formula	symmetry	case	measured	theory	remark	average electron effective mass [m_e]
14H-silicon carbide	-	+3% biaxial strain in the (0001) plane	unstrained SiC (α, P63mc): electron mass = 0.6 m_e (averaged effective mass)	GFN1-xTB (tight binding)	-	0.64
Al$_{2}$PSb	R3m, no. 160	-1% uniaxial strain along [0001]	-	PBE	-	0.15
Sn$_{2}$PbBaO$_{6}$	P4/mmm, no. 123	at 15 GPa	-	TPSS	-	0.29
ZrTiO4	Cmmm	+1% biaxial strain in the (001) plane	-	vdW-DF-C09	doubtful	0.87
tungsten sulfoselenide	P-6m2, no. 187	-2.4% biaxial strain in the (0001) plane	-	LDA	-	0.47
elpasolite Cs2KInF6	Fm-3m	-	-	GLLB-SC	-	0.82
GaAlP2	Pmc21	-	-	PBE	-	0.32
NaLaHfTiO6	F-43m	-	-	r²SCAN	doubtful	0.67
YLaGeI$_{2}$	-	2D sheet	-	LDA (VWN)	-	0.24
gallium telluride	-	2D sheet	-	PBE+D3(BJ)	-	0.28
calcite-type zinc carbonate	-	+2.25% biaxial strain in the (0001) plane	-	PBEsol	-	0.64
InLaMgO$_{4}$	I4mm, no. 107	on the lattice of MgLaYO4	-	PBEsol	-	0.26
WBiLiO$_{6}$	Imma, no. 74	-	-	r²SCAN+rVV10	-	0.76
gallium phosphide	R-3m, no. 166	-	GaP (zincblende, F-43m): electron mass = 0.35 m_e (X minimum)	PBEsol	-	0.27
Ga$_{5}$InN$_{6}$	Cm, no. 8	-	-	GLLB-SC	-	0.17
Pb$_{2}$Cd$_{4}$S$_{3}$Se$_{3}$	P3m1, no. 156	-	-	revTPSS	-	0.33